Calculated properties

When the neutral In_As defect (next to 3 Ga and 1 In) in ordered In0.5Ga1.5NAs [Pm] (32-atom supercell, referenced to the pure elements) is calculated with BEEF-vdW (remark: doubtful: it includes the strain energy of another functional's geometry), the ΔEf is 2.23 eV.
We ran r²SCAN on the neutral H_i defect in Co4Y2Si3P [P4mm] (40-atom supercell, referenced to the pure elements) (remark: doubtful) and found that its ΔEf is 0.24 eV.
When the neutral V_Zn defect in AlZn2AgSc4 [R-3m] (32-atom supercell, referenced to the pure elements) is calculated with optB88-vdW (remark: doubtful: it includes the strain energy of another functional's geometry), the ΔEf is 1.58 eV.
We ran HSE06 on a neutral Cu vacancy (site 1 of 2) in YPd6Cu6 [C2/m] (26-atom cell, from the pure elements) (remark: doubtful: it includes the strain energy of another functional's geometry) and found that its ΔEf is 1.12 eV.
We ran PBEsol on the neutral V_Se defect (site 1 of 3) in Zn3Se2Te [C222] (24-atom supercell, referenced to the pure elements) and found that its ΔEf is 3.44 eV.
We ran SCAN+rVV10 on the neutral V_Ga defect in GaIn2P3 [Pmm2] (24-atom supercell, referenced to the pure elements) (remark: doubtful: it includes the strain energy of another functional's geometry) and found that its ΔEf is 4.57 eV.
We ran PET-OMat-S (machine-learned potential) on a neutral Pd-on-Ga antisite (site 1 of 3) in Ba2PdAu3Ga4 [P-4m2] (30-atom cell, from the pure elements) and found that its ΔEf is 0.18 eV.
We ran PBEsol on the neutral Cd_Hg defect (site 3 of 3) in Hg3Cd4Te7 [P1] (28-atom supercell, referenced to the pure elements) and found that its ΔEf is -0.47 eV.
We ran SevenNet-l3i5 (machine-learned potential) on the neutral Pt_Ga defect in GaPtCa [P-6m2] (36-atom supercell, referenced to the pure elements) (remark: doubtful: it relaxed to a cell whose proportions differ from the given one's by over 8%) and found that its ΔEf is 0.26 eV.
We ran PET-MAD-S 1.6 (machine-learned potential) on the neutral H_i defect in ordered In0.25Ga0.75As0.25Sb0.75 [R3m] (32-atom supercell, referenced to the pure elements) and found that its ΔEf is 0.92 eV.
We ran SevenNet-l3i5 (machine-learned potential) on the neutral V_Mg defect in PbMg2F6 [P-31m] (27-atom supercell, referenced to the pure elements) and found that its ΔEf is 9.82 eV.
We ran PBEsol on a neutral Rh vacancy (next to 3 Ga and 6 U) in URhGa [P-62m] (27-atom cell, from the pure elements) and found that its ΔEf is 1.91 eV.